Simulation summary

According to r2SCAN, IrCo2Fe (P4/mmm) has an avg. Bader charge (Fe) of 0.47 e, an avg. Bader charge (Co) of 0.21 e and an avg. Bader charge (Ir) of -0.88 e.
According to r2SCAN+U, BaV2O14H2Se4 (P21/c) has an avg. Bader charge (Ba) of 1.71 e, an avg. Bader charge (V) of 2.15 e, an avg. Bader charge (H) of 0.65 e, an avg. Bader charge (Se) of 2.11 e and an avg. Bader charge (O) of -1.12 e.
According to r2SCAN, Hf2Rh2BiAs (Pm) has an avg. Bader charge (Hf) of 1.71 e, an avg. Bader charge (Rh) of -1.23 e, an avg. Bader charge (Bi) of -0.31 e and an avg. Bader charge (As) of -0.65 e.
According to r2SCAN, Bi3PtPd12 (P4/mmm) has an avg. Bader charge (Pd) of -0.15 e, an avg. Bader charge (Pt) of -0.30 e and an avg. Bader charge (Bi) of 0.70 e.
According to r2SCAN+rVV10, NiPt2Se6 (C2/m) has an avg. Bader charge (Ni) of 0.52 e, an avg. Bader charge (Pt) of 0.18 e and an avg. Bader charge (Se) of -0.15 e.
At the r2SCAN level, Li4TiSe4 (I-42m) shows an avg. Bader charge (Li) of 0.89 e, an avg. Bader charge (Ti) of 1.66 e and an avg. Bader charge (Se) of -1.30 e.
At the r2SCAN level, InAgRuLa2 (P21/m) shows an avg. Bader charge (La) of 1.25 e, an avg. Bader charge (Ru) of -1.30 e, an avg. Bader charge (Ag) of -1.03 e and an avg. Bader charge (In) of -0.18 e.
At the r2SCAN level, SnCa5 (Cmmm) shows an avg. Bader charge (Ca) of 0.58 e and an avg. Bader charge (Sn) of -2.75 e.
At the r2SCAN+U level, PuLiBr5 (C2/c) shows an avg. Bader charge (Li) of 0.90 e, an avg. Bader charge (Pu) of 2.12 e and an avg. Bader charge (Br) of -0.60 e.
At the r2SCAN level, Ta5VMn4 (P4/mmm) shows an avg. Bader charge (Ta) of 0.53 e, an avg. Bader charge (V) of 0.31 e and an avg. Bader charge (Mn) of -0.74 e.
At the r2SCAN level, ZrEuP2 (R-3m) shows an avg. Bader charge (Eu) of 1.42 e, an avg. Bader charge (Zr) of 1.88 e and an avg. Bader charge (P) of -1.65 e.
At the r2SCAN+U level, NaBaFeAmO6 (F-43m) shows an avg. Bader charge (Na) of 0.91 e, an avg. Bader charge (Ba) of 1.60 e, an avg. Bader charge (Fe) of 1.96 e, an avg. Bader charge (Am) of 2.46 e and an avg. Bader charge (O) of -1.15 e.
At the r2SCAN level, Hf5TaN6 (C2/m) shows an avg. Bader charge (Hf) of 2.06 e, an avg. Bader charge (Ta) of 1.68 e and an avg. Bader charge (N) of -2.00 e.
At the r2SCAN level, ordered Cs0.75Na0.25Pb (Cmcm) shows an avg. Bader charge (Cs) of 0.69 e, an avg. Bader charge (Na) of 0.77 e and an avg. Bader charge (Pb) of -0.71 e.
According to r2SCAN+rVV10, Ca(NH2SO3)2·4H2O (C2/c) has an avg. Bader charge (Ca) of 1.70 e, an avg. Bader charge (N) of -1.47 e, an avg. Bader charge (H) of 0.58 e, an avg. Bader charge (S) of 3.94 e and an avg. Bader charge (O) of -1.36 e.
According to r2SCAN, La2CuAg (Pmn21) has an avg. Bader charge (La) of 1.19 e, an avg. Bader charge (Cu) of -1.10 e and an avg. Bader charge (Ag) of -1.27 e.
According to r2SCAN, Y10Ge3As3 (P-62m) has an avg. Bader charge (Y) of 1.40 e, an avg. Bader charge (Ge) of -2.29 e and an avg. Bader charge (As) of -2.09 e.
At the r2SCAN level, YbLiSb (Pnma) shows an avg. Bader charge (Li) of 0.85 e, an avg. Bader charge (Yb) of 1.32 e and an avg. Bader charge (Sb) of -2.17 e.
According to r2SCAN, Ir6Ti5Zr (Immm) has an avg. Bader charge (Zr) of 1.54 e, an avg. Bader charge (Ti) of 1.53 e and an avg. Bader charge (Ir) of -1.53 e.
At the r2SCAN level, Cs2ZnRuC6N6 (Fm-3m) shows an avg. Bader charge (Cs) of 0.92 e, an avg. Bader charge (Zn) of 1.44 e, an avg. Bader charge (Ru) of 1.06 e, an avg. Bader charge (C) of 0.80 e and an avg. Bader charge (N) of -1.52 e.
At the r2SCAN+rVV10 level, EuRbS2 (R-3m) shows an avg. Bader charge (Rb) of 0.80 e, an avg. Bader charge (Eu) of 1.77 e and an avg. Bader charge (S) of -1.28 e.
According to r2SCAN, Cu5Sc4Y (P4/mmm) has an avg. Bader charge (Y) of 1.47 e, an avg. Bader charge (Sc) of 1.49 e and an avg. Bader charge (Cu) of -1.49 e.
According to r2SCAN, Cs3F5 (Fdd2) has an avg. Bader charge (Cs) of 0.92 e and an avg. Bader charge (F) of -0.55 e.
At the r2SCAN level, Ca2Au3Zn4Sn (P-4m2) shows an avg. Bader charge (Ca) of 1.46 e, an avg. Bader charge (Au) of -1.16 e, an avg. Bader charge (Zn) of 0.15 e and an avg. Bader charge (Sn) of -0.05 e.
At the r2SCAN level, Y3S4 (I4/mmm) shows an avg. Bader charge (Y) of 1.93 e and an avg. Bader charge (S) of -1.44 e.
At the r2SCAN+U level, PuBa2LiO6 (Fm-3m) shows an avg. Bader charge (Li) of 0.91 e, an avg. Bader charge (Ba) of 1.62 e, an avg. Bader charge (Pu) of 2.65 e and an avg. Bader charge (O) of -1.13 e.
At the r2SCAN level, Tc2AgRbO8 (C2/m) shows an avg. Bader charge (Rb) of 0.92 e, an avg. Bader charge (Ag) of 0.84 e, an avg. Bader charge (Tc) of 2.57 e and an avg. Bader charge (O) of -0.86 e.
At the r2SCAN level, CrPt12In3 (P4/mmm) shows an avg. Bader charge (Cr) of 1.22 e, an avg. Bader charge (Pt) of -0.39 e and an avg. Bader charge (In) of 1.14 e.
At the r2SCAN+rVV10 level, C14H19NO4 (P-1) shows an avg. Bader charge (C) of 0.20 e, an avg. Bader charge (H) of 0.05 e, an avg. Bader charge (O) of -0.90 e and an avg. Bader charge (N) of -0.14 e.
At the r2SCAN level, Pd4ZrAs2 (P42/mnm) shows an avg. Bader charge (Zr) of 1.71 e, an avg. Bader charge (Pd) of -0.28 e and an avg. Bader charge (As) of -0.30 e.
According to r2SCAN, AlNi9Ta2 (P4/mmm) has an avg. Bader charge (Ta) of 1.36 e, an avg. Bader charge (Ni) of -0.52 e and an avg. Bader charge (Al) of 1.92 e.
At the r2SCAN level, Sn3Au7Y3 (P63/m) shows an avg. Bader charge (Y) of 1.82 e, an avg. Bader charge (Au) of -0.87 e and an avg. Bader charge (Sn) of 0.21 e.